Calculated properties

When N occupying an interstitial site at the CsCl-type NiAl Σ5 (310)/[001] symmetric tilt grain boundary (1.29 solute atoms/nm²) is calculated with r2SCAN (remark: not checked against measurements), the lowest segregation energy relative to the same kind of site in bulk NiAl (negative if bound) is -1.37 eV.